According to r2SCAN molecular dynamics, a recoiling N atom in AlN (space group P63mc) (wurtzite structure, bonded to 4 Al, 192-atom cell at 0 K, kicked about 3° off [000-1], 3° from pointing at a bonded neighbour, on a line that passes 0.1 Å from the Al atom 1.9 Å ahead, one trajectory after a recoil of 117 eV) has a displacement of the primary knock-on atom from its lattice site at 292.4 fs of 0.32 Å and a displacement of the primary knock-on atom from its lattice site at 437.7 fs of 0.75 Å.
At the r2SCAN molecular dynamics level, the oxygen recoil atom in HfO2 (monoclinic baddeleyite structure, axes a < b < c, β = 99°, bonded to 3 Hf, 192-atom cell at 0 K, kicked about 3° off the line of one of its bonds, towards that neighbour, 3° from pointing at a bonded neighbour, 68° from the c axis, on a line that passes 0.1 Å from the Hf atom 2.0 Å ahead, one trajectory after a recoil of 35.7 eV) (remark: the pseudopotentials are a few % off in the closest collision) shows a displacement of the primary knock-on atom from its lattice site at 2.71 fs of 0.55 Å, a displacement of the primary knock-on atom from its lattice site at 3.82 fs of 0.74 Å, a displacement of the primary knock-on atom from its lattice site at 5.66 fs of 0.89 Å, a displacement of the primary knock-on atom from its lattice site at 8.57 fs of 0.63 Å, a displacement of the primary knock-on atom from its lattice site at 12.55 fs of 0.28 Å and a displacement of the primary knock-on atom from its lattice site at 18.55 fs of 1.06 Å.
According to r2SCAN molecular dynamics, the silicon recoil atom in Si (space group Fd-3m) (E_PKA = 10.9 eV, single run, coordination 4 Si, 144-atom box, 0 K, recoil angle ≈3° to [-1-1-1] and 69° to a PKA-to-neighbor bond vector, impact parameter b = 2.0 Å for Si 4.0 Å ahead) has a displacement of the primary knock-on atom from its lattice site at 37.09 fs of 2.55 Å, a displacement of the primary knock-on atom from its lattice site at 57.81 fs of 3.31 Å and a displacement of the primary knock-on atom from its lattice site at 85.08 fs of 3.96 Å.